First-principles data

## tetragonal Mg-Rh-Ag compound Mg5RhAg [P4/mmm]
HSE06 results
average DOS within approximately ±0.2 eV of the Fermi level: 0.335 states/eV per atom
Hill shear modulus: 21.81 GPa
Young's modulus (Voigt–Reuss–Hill average): 58.05 GPa
elastic tensor component C11: 97.92 GPa
elastic tensor component C12: 29.71 GPa
elastic tensor component C13: 46.78 GPa

## orthorhombic Ni-Pd compound NiPd3 [Cmmm]
MS0 results
remark: doubtful: the cell isn't fully relaxed
calculated bandgap: 0.00 eV